Computed values

## CoGaAl₂ (Cmcm), -3% equibiaxial strain in (010)
TM results
average DOS within approximately ±0.2 eV of the Fermi level: 0.325 states/eV per atom

## C₄H₅N₃O₂ (P1), uniaxial [100] strain of +3%
DSH results
calculated min. direct gap: 5.090 eV

## K₃AsS₄ (I4̄3m)
PET-MAD-S 1.6 (machine-learned potential) results
C11: 41.17 GPa
C12: 7.12 GPa
C44: -5.18 GPa

## FeGa3 (P42/mnm), -1.5% uniaxial strain along [100]
LDA results
calculated band gap E_g: 0.43 eV

## Ti2Ni4SnGa (P4/mmm)
PET-OMat-S (machine-learned potential) results
lowest q = 0 optical phonon frequency ν_opt (minus sign if imaginary): 73.69 cm⁻¹

## Hf₂MoCo₆Al₃ (P4/mmm), +3.6% equibiaxial strain in (001)
PBEsol results
volume: 13.4 Å3/atom

## ScTiSnN (P3̄m1)
r²SCAN results
C33: 261.1 GPa
C44: 83.58 GPa
ν_VRH: 0.233
speed of sound (longitudinal, polycrystalline): 6.395 km s⁻¹
aggregate shear-wave velocity V_S: 3.772 km s⁻¹
θ_D^el: 497.4 K

## Hg₇Se₆Te (R3m), external pressure of 1 GPa
BEEF-vdW results
volume: 32.0 Å3/atom

## Ge₂SeTe, atomically thin sheet, under an in-plane biaxial strain of +1.5%
N12-SX results
remark: doubtful: it relaxed to a cell whose proportions differ from the given one's by over 8%
calculated min. direct gap: 1.425 eV
E_strained − E_unstrained: 2.240 meV per atom
average in-plane stress (tensile positive): 0.631 N/m

## CsKCa₂P₂ (P4mm)
PBEsol results
effective mass of electrons: 0.29 m_0

## Ni₅PbAs (P4/mmm)
PET-OMat-S (machine-learned potential) results
bulk modulus B_0: 146 GPa

## TiAuAg (I4mm)
HSE06 results
calculated band gap E_g: 0.00 eV

## LaOsSbO₆ (P312)
PBEsol+SOC results
largest on-site spin moment: 1.303 μ_B
maximum absolute m_orb over all atomic sites: 0.017 μ_B

## Eu₄Sb₂O (I4/mmm), biaxially strained by +2.4% in the (001) plane, cell otherwise fixed
HSE06 results
largest on-site spin moment: 6.735 μ_B

## CsPbInCl₆ (P312), -0.75% equibiaxial strain in (0001)
HSE06 results
volume: 37.5 Å3/atom

## Mn3Co2PtNi2 (Fmm2), +1.2% biaxial strain in the (001) plane
HSEsol results
calculated band gap E_g: 0.00 eV

## Cs₂CoF₅ (P4/mmm)
r2SCAN+rVV10 results
magnetic moment per atom: 0.00 μ_B/atom

## Au2BrI, sheet
HSEsol results
remark: doubtful
E_vac − E_VBM: 6.78 eV

## NiAl₄ (I4/m)
r²SCAN results
average DOS within approximately ±0.2 eV of the Fermi level: 0.400 states/eV per atom

## Ag₆Cu (R3̄)
PET-MAD-S 1.6 (machine-learned potential) results
volume: 16.6 Å3/atom

## Mo₂SSe₂Te (P3m1), +2% equibiaxial strain in (0001)
evGW@r2SCAN results
calculated band gap E_g: 0.68 eV

## Y2Ga4ScAlN8 (Amm2), -3% uniaxial strain along [001], other dimensions held
DD-r2SCANH results
calculated min. direct gap: 3.334 eV
median photon energy of the optical transitions: 7.832 eV

## Sr₃Pt (P6₃22)
MACE-MPA-0 (machine-learned potential) results
volume: 42.8 Å3/atom

## Ti₆CoPd (Pm3̄)
PBEsol results
remark: without LO-TO splitting
ω_max(Γ): 298 cm⁻¹

## Ge₅S₃Te₂ (Immm)
LDA results
enthalpy of formation: -0.17 eV atom⁻¹

## PbGeBr₄ (C2/m)
HSE06 results
remark: doubtful: it includes the strain energy of another functional's geometry
enthalpy of formation: -0.81 eV atom⁻¹

## TiNi₆Ga (P4/mmm)
r2SCAN+SOC results
calculated band gap E_g: 0.00 eV

## HgInTeI (P3m1)
rVV10 results
bulk modulus B_0: 23 GPa

## CoAlCl₆ (C2/m)
SevenNet-l3i5 (machine-learned potential) results
remark: doubtful: it includes the strain energy of another functional's geometry
enthalpy of formation: -0.99 eV atom⁻¹

## Nb2TiGeC4 (P3m1)
vdW-DF3-opt2 results
volume: 13.4 Å3/atom

## In (I4/mmm), uniaxial [001] strain of +3%
SCAN results
average DOS within approximately ±0.2 eV of the Fermi level: 0.409 states/eV per atom
average band velocity magnitude at E_F: 16.21 10⁵ m/s

## Pb2Lu2O5 (P4/mmm)
mBJ results
direction-averaged hole mass m_h (harmonic mean): 0.938 m_0